Calculated properties

[HSE12] monazite-type CaSO4 in P21/c, Te substituting for S, 1 in 4: theoretical widest gap near the Fermi level = 5.612 eV, theoretical gap between filled and empty levels = 5.612 eV
[HSE06 hybrid DFT] HfFe2Al in Immm, No. 71 (remark: doubtful: the cell isn't fully relaxed): volume = 14 Å³ per atom